ωB97M-V/SMD//B3LYP-D4 predicts that TS2 for cleavage of the Cd–S bond of the CdS model cluster Cd(OH)(H<sub>2</sub>O)<sub>2</sub>-SH by HCl in water (3 further explicit waters, etchant at 1 mol/L, its parts already together, a path on which the metal first binds the new group; at this point: Cd-S breaks) has a Cd-S Wiberg bond order (bond to the leaving group) of 0.04, an intrinsic atomic orbital charge on the central Cd of 1.53 e and an intrinsic atomic orbital charge on the leaving S of -0.81 e.